DFT results

At the PET-OMat-S+D3(BJ) (machine-learned potential) level, GaTlSSe in P3m1 (+0.75% uniaxial strain along [1-100]) shows a volume of 25.5 Å³ per atom.
According to r2SCAN, AgPdCaSi<sub>2</sub> in I-4m2 has a volume of 18.1 Å³ per atom.